Computed values

## Al$_{2}$O$_{3}$ glass, reaction Al-O + H2S → Al-SH + H-O of one molecule with one Al-O bond, at one 1.88 Å bond picked for a low transition state and for a low product, with the attacked Al bonded to 5 O, and the leaving O to 3 Al at angles of 94° and 131° to the bond, with the molecule beside it, before it reacts
r2SCAN+rVV10 results
remark: a learned potential made the glass; other bonds change too
net Bader charge of the aluminum atom under attack: 2.51 e
Bader effective charge of the departing O atom: -1.67 e
QTAIM charge of the molecule's S atom: -0.08 e
net atomic charge of the transferred H from Bader analysis: 0.00 e

## Ni(cyclo[C(CHCH3)CHCHCHCH])(EtCp) adsorbed on Ni/Si-terminated NiSi(111)
rev-vdW-DF2 results
remark: this method missed its lab check; some starts fell apart, so it may be short-lived
formation energy w.r.t. Ni(s) + CH$_{4}$(g) + H$_{2}$(g): 11.95 eV

## Cu (space group #225), Al-Ti complex formed by replacing two Cu atoms with one Al and one Ti, 108-site supercell, pair separation 2.72 Å, lattice-site separation 2.53 Å, 4 common host neighbors
r²SCAN results
shortest titanium-copper distance: 2.52 Å
Ti off-site displacement: 0.09 Å

## the gas-phase dissociation RuH2(CO) → RuH2 + CO
B2GP-PLYP-D3(BJ)//ωB97X-D3(BJ) results
remark: not checked against measurements
bond strength (BDE, 0 K): 2.73 eV

## hydrogenated silicon nitride glass (SiN:H, H atomic fraction 20%) represented by Si$_{44}$N$_{62}$H$_{26}$, reaction Si-N + H2 → Si-H + H-N of one molecule with one Si-N bond, one scissile bond of 1.75 Å selected for a low-lying transition state, with 4 N around the target Si and 3 Si around the leaving N, whose other bonds are at 116° and 133° to it
PBE0-D3(BJ) on r2SCAN+rVV10 geometries results
remark: the glass is a bond-switching model
theoretical HOMO–LUMO gap at Γ of the initial molecule-free cell: 5.71 eV
theoretical reactant-state energy gap of the cell at the Gamma point (molecule alongside): 5.71 eV

## the reaction AlH2(acac)* → AlH(acac)* + H* on Al/Co-terminated CoAl(110), acac: acetylacetonate
r2SCAN+rVV10//rev-vdW-DF2 results
remark: the same calculation in rev-vdW-DF2 missed its lab check; the slab's lower magnetic state isn't used
reaction barrier measured from the adsorbed reactant: 0.04 eV
apparent activation barrier, referenced to the gas-phase reactant: -3.99 eV

## homonuclear pair of neutral selenium atoms in isolation, lowest-lying state found, measured from the free-atom dissociation limit
scalar-relativistic LDA results
remark: not checked against measurements
interaction potential at an internuclear distance of 0.6 Å: 1042.7 eV
interaction potential at an internuclear distance of 0.7 Å: 575.6 eV
interaction potential at an internuclear distance of 0.8 Å: 333.7 eV
interaction potential at an internuclear distance of 0.9 Å: 204.4 eV
interaction potential at an internuclear distance of 1 Å: 129.9 eV
interaction potential at an internuclear distance of 1.1 Å: 83.65 eV

## Sb ad-cluster of 6 atoms on a freestanding MoS$_{2}$ sheet one layer thick, lacking one in 16 of its top S atoms, best structure from the search, no reaction with the substrate
HSE06+D3(BJ)//r2SCAN+rVV10 results
remark: the same calculation in r2SCAN+rVV10 missed its lab check
cluster binding energy per atom with respect to atoms in vacuum (> 0 if bound): 2.97 eV

## NiAl (space group Pm-3m), Ge on Al's site
r²SCAN results
remark: not checked against measurements
formation energy above that of the most favorable Ge site, at the Ni-rich extreme where the formation energy of a native defect falls to zero: 0.00 eV
formation energy above that of the most favorable Ge site, at the Al-rich extreme where the formation energy of a native defect falls to zero: 0.00 eV
defect formation energy relative to the lowest-energy Ge site, with chemical potentials halfway between their extremes: 0.00 eV

## methylated a-SiO$_{2}$ representing SiOCH, with surface densities of 2.8 nm⁻² for Si-CH$_{3}$ and 1.4 nm⁻² for OH, reaction Ru(C6H6)(chd) → Ru(C6H6)* + chd (with further changes of bonds; Ru(C6H6)(chd) = (benzene)(1,3-cyclohexadiene)ruthenium), slab cell with a surface area of 1.45 nm²
r2SCAN+rVV10 results
remark: one patch of a glass that a learned potential made; other bonds change too; the slab may have a lower form
d$_{TS}$(Ru–O) of the bond formed in the reaction: 2.26 Å
Ru-C interatomic distance at the TS geometry (min. of 4 bonds broken in the reaction): 2.14 Å
longest of the 4 scissile Ru–C bond lengths in the TS geometry: 3.76 Å
lower bound on the saddle-point imaginary frequency: 1045 cm-1

## SO$_{2}$ + Br⁺ dissociation channel of the isolated, rearranged SO$_{2}$Br⁺ ion
ωB97M-V//ωB97X-D3(BJ) results
remark: not checked against measurements
energy of dissociation at 0 K: 2.00 eV

## rearranged m-HfO$_{2}$(001) slab with HF adsorbed on the bare surface at an areal density of 5.7 nm⁻², A = 1.05 nm² per surface cell
r2SCAN+rVV10 results
remark: a rebuilt layer, which a real surface needn't reach
vacuum potential energy step change from the unmodified surface, relative to the deep-slab potential: -0.36 eV